Simulation summary

Within LDA, the (111) surface of K2IrBr6 (Fm-3m) (11.7 Å film) (remark: doubtful: it includes the strain energy of another functional's geometry) is found to have a surface energy per unit area of 0.16 J/m2.
The (11-20) facet of RbCdInCl6 (P312) (thickness t = 6.7 Å) was studied in N12 (remark: doubtful: it includes the strain energy of another functional's geometry), where its surface energy per unit area equals 0.07 J/m2.
The (10-10) facet of Mg3PdAl3Ge2 (P-62m) (thickness t = 5.8 Å) was studied in r²SCAN, where its surface energy per unit area equals 1.03 J/m2.
The (1 0 0) facet of YCoGe2 (Cmcm) (thickness t = 4.1 Å) was studied in LDA (remark: doubtful: it includes the strain energy of another functional's geometry), where its surface energy per unit area equals 1.48 J/m2.
Within HSE, the (100) surface of GaAl4N5 (I-4) (10.4 Å film) is found to have a surface energy per unit area of 4.29 J/m2.
Within LDA, the (100) surface of RbK2H2F (I4/mmm) (7.9 Å film) (remark: doubtful: it includes the strain energy of another functional's geometry) is found to have a surface energy per unit area of 0.37 J/m2.
Within r²SCAN, the (0 1 0) facet of In2PAs (Pmc21) (thickness t = 7.3 Å) is found to have a surface energy per unit area of 0.51 J/m2.
Within r²SCAN, the (0 0 1) facet of YNiAl3 (Pnma) (thickness t = 5.3 Å) is found to have a surface energy per unit area of 1.77 J/m2.